First-principles data

1. amorphous Si3N4 surface with 4.3 NH2 nm⁻² and 4.3 NH nm⁻², tetrakis(dimethylamido)hafnium adsorbed on a full inhibitor layer of 1,2,4-triazole (bound by triazole + NH2* → C2H2N3* + NH3; 3.4 per nm²), less one molecule per cell,, 1.16 nm² supercell: optB88-vdW//r2SCAN+rVV10 (remark: not checked against measurements; one patch of a glass that a learned potential made; the slab has a lower form) energy of molecular adsorption, with negative values meaning bound -1.45 eV
2. OH-terminated amorphous SiO2 (4.1 OH nm⁻²), (1-ethyl-1,4-cyclohexadiene)(ethylbenzene)ruthenium adsorbed on a full inhibitor layer of butylphosphonic acid (bound by BuPO3H2 + OH* → PC4H10O3* + H2O; 3.4 per nm²), less one molecule per cell,, 1.45 nm² supercell: HSE06-D3(BJ)//r2SCAN+rVV10 (remark: not checked against measurements; one patch of a glass that a learned potential made; the slab has a lower form) energy of molecular adsorption, with negative values meaning bound -1.07 eV
3. amorphous Ta2O5 surface with 4.7 OH groups per nm² on which MoCl5 has dissociated into adsorbed MoCl4 and Cl (one O atom moves from the surface to Mo as the product relaxes), H2 adsorbed, 1.27 nm² supercell: HSE06-D3(BJ)//r2SCAN+rVV10 (remark: not checked against measurements; one patch of a glass that a learned potential made; the precursor's own reaction is doubtful; the reference surface relaxed to a lower form; the slab has a lower form) energy of molecular adsorption, with negative values meaning bound -0.14 eV
4. clean Cu(111), bis(ethylcyclopentadienyl)ruthenium adsorbed on a full inhibitor layer of ethanethiol (bound by EtSH → C2H5S* + ½ H2; 6.1 per nm²), 1.48 nm² supercell: r2SCAN+rVV10 (remark: not checked against measurements) energy of molecular adsorption, with negative values meaning bound -0.49 eV
5. OH-terminated amorphous Al2O3 (7.2 OH nm⁻²), MoO2Cl2 adsorbed on a full inhibitor layer of CF3C2H4SH (bound by CF3C2H4SH + OH* → C3H4SF3* + H2O; 2.7 per nm²), 1.11 nm² supercell: rev-vdW-DF2//r2SCAN+rVV10 (remark: not checked against measurements; one patch of a glass that a learned potential made; the slab has a lower form) energy of molecular adsorption, with negative values meaning bound -1.19 eV
6. clean Ru(0001), AlCl3 adsorbed on a full inhibitor layer of butanethiol (bound by BuSH → C4H9S* + ½ H2; 5.7 per nm²), 1.57 nm² supercell: optB88-vdW//r2SCAN+rVV10 (remark: not checked against measurements) energy of molecular adsorption, with negative values meaning bound -0.53 eV
7. bare W(110), AlCl3 adsorbed on a full inhibitor layer of aniline (bound by aniline → C6H6N* + ½ H2; 2.0 per nm²), less one molecule per cell,, 1.48 nm² cell: rev-vdW-DF2//r2SCAN+rVV10 (remark: not checked against measurements) energy of molecular adsorption, with negative values meaning bound -2.81 eV
8. amorphous MoO3 with an OH density of 4.1 nm⁻², as a model of native Mo oxide, tetrakis(dimethylamido)hafnium adsorbed on a full inhibitor layer of ethanol (bound by EtOH + OH* → C2H5O* + H2O; 3.4 per nm²), less one molecule per cell,, 1.46 nm² supercell: r2SCAN+rVV10 (remark: not checked against measurements; a structure isn't fully relaxed; one patch of a glass that a learned potential made) energy of molecular adsorption, with negative values meaning bound -2.22 eV